Calculated properties

a-Rh₂₀Al₈₀ (melt-quenched) was studied in GGA-PBEsol (remark: a learned potential made the glass), where its density equals 4.40 g/cm³.